First-principles data

Crystal; Space group; Case; Functional; Remark; Highest phonon wavenumber at q = 0 (without LO–TO splitting) [cm^-1]; measured
R-Nb2O5; -; -3% strain applied along the [001] axis; DFT (r2SCAN); without LO-TO splitting; 817; unstrained Nb2O5 (N, C2/m): highest zone-centre phonon = 995 cm⁻¹ (298 K)
trigonal chromium titanium tungsten nitride (CrTiWN3); P3m1; -; PET-OMat-S (machine-learned potential); without LO-TO splitting; 611; -
orthorhombic F2TeTh; Pmmn; uniaxial [001] strain of -2.4%, laterally clamped; DFT (r2SCAN); without LO-TO splitting; 392; -
orthorhombic V-Ni compound VNi5; Cmmm; -; DFT (r2SCAN); without LO-TO splitting; 288; -